Calculations on LaRhPtSi2 (space group P4/nmm) with DFT-r2SCAN yield a calculated band gap of 0.00 eV.